Simulation summary

AFQMC on cohesion (with the RPA's size correction) gives AgKSe (No. 129) an atomisation energy per atom calculated with AFQMC of 2.87 eV per atom and a ratio of the correlation contribution to the total cohesive energy of 45 %.